First-principles data

NaTl<sub>4</sub>In<sub>5</sub>Se<sub>10</sub> (space group I4/mcm)
functional: HSE06 hybrid DFT
theoretical band gap with spin-orbit coupling: 1.11 eV

Ga7Se10 (space group I-4)
functional: HSE06 hybrid DFT
theoretical band gap with spin-orbit coupling: 0.82 eV

TiGe<sub>23</sub>N<sub>32</sub> (space group P-43m)
functional: r²SCANh
theoretical band gap with spin-orbit coupling: 3.30 eV
density: 6.52 g/cm³
energy above competing phases: 132 meV/atom

Cd<sub>31</sub>Be<sub>7</sub>Ga<sub>2</sub>S<sub>40</sub> (space group P1)
functional: r²SCANh
theoretical band gap with spin-orbit coupling: 0.87 eV
density: 4.53 g/cm³
energy above competing phases: 50 meV/atom

Zn8Sb15IF64 (space group Cm)
functional: HSE06 hybrid DFT
theoretical band gap with spin-orbit coupling: 3.77 eV

ordered In<sub>0.875</sub>Al<sub>0.125</sub>As (space group C2)
functional: HSE06 hybrid DFT
theoretical band gap with spin-orbit coupling: 0.60 eV

ordered Hg<sub>0.125</sub>Zn<sub>0.875</sub>S (space group P3m1)
functional: HSE06 hybrid DFT
theoretical band gap with spin-orbit coupling: 2.79 eV

Li<sub>3</sub>CuGaAl<sub>3</sub>Ge<sub>8</sub>N<sub>16</sub> (space group P1)
functional: HSE06 hybrid DFT
theoretical band gap with spin-orbit coupling: 2.85 eV